## monoclinic HfO2, Rh_i center, charge 0, spin 1/2, about C1 symmetry, nucleus: Hf with 7 O at 2.13 to 2.26 Å and 1 Rh at 2.46 Å, 2.46 Å from the atom with the most spin
PBEsol on HSE06 geometries results
remark: this charge is never the stable one
net spin on the atom (in its Voronoi cell): -0.012 electrons

## C-type Y2O3, Ge_Y–Ca_Y complex, charge +1, spin 1/2, on the Y site with 6 O at a mean 2.28 Å and the Y site with 6 O at a mean 2.28 Å, about C1 symmetry, nucleus: Y with 6 O at 2.24 to 2.36 Å, 4.95 Å from the atom with the most spin
HSE06 results
net spin on the atom (in its Voronoi cell): 0.002 electrons
net p spin on the atom (in its PAW sphere): 0.002 electrons
net d spin on the atom (in its PAW sphere): 0.001 electrons
net f spin on the atom (in its PAW sphere): 0.001 electrons

## A-type La2O3, H_i–Al_La complex, charge 0, spin 1/2, about C1 symmetry, nucleus: La with 7 O at 2.33 to 2.92 Å, 3.74 Å from the atom with the most spin
DD-PBE0 on HSE06 geometries results
remark: this charge is never the stable one; the cell is far too small for this state
net spin on the atom (in its Voronoi cell): 0.110 electrons

## 3C-GaP, H_i–V_Ga complex, charge -1, spin 1/2, about Cs symmetry, nucleus: Ga with 4 P at 2.35 to 2.38 Å, 2.35 Å from the atom with the most spin, mean of 2 alike
HSE06 results
net spin on the atom (in its Voronoi cell): 0.012 electrons
net s spin on the atom (in its PAW sphere): -0.003 electrons
net d spin on the atom (in its PAW sphere): 0.011 electrons